DFT results

compound & case & functional & remark & density of atomic contacts across the interface between film-side Ti and electrode-side Sr [per nm²] & min. contact length (film Ti to electrode Sr) [angstrom] & mean contact distance d(Ti_film–Sr_electrode) [angstrom] & density of atomic contacts across the interface between film-side Ba and electrode-side Sr [per nm²] & min. contact length (film Ba to electrode Sr) [angstrom] & mean contact distance d(Ba_film–Sr_electrode) [angstrom] \\
\hline
Pd(001) top electrode / P4mm BaTiO$_{3}$(001) / SrO-terminated SrRuO$_{3}$(001) bottom electrode stack under short-circuit conditions & 17 cation planes thick, ending in TiO2, cubic perovskite SrRuO3 and fcc Pd strained to fit the film, abrupt single-domain model, polarized away from the top interface, at the interface that the polarization points toward & r²SCAN+rVV10 & not checked against measurements & 25.4 & 3.40 & 3.40 & 6.4 & 3.99 & 3.99 \\